DFT results

We ran GGA-PBEsol on substitutional W on the Si sublattice at the Σ5 (310)/[001] STGB in fluorite NiSi2 (one solute atom per 0.92 nm²) (remark: not checked against measurements; the solute relaxes over 1 Å off that site) and found that its segregation energy from its most stable form, off the lattice sites beside an empty Si site, in bulk NiSi2 (negative if bound) (most stable site) is -0.78 eV.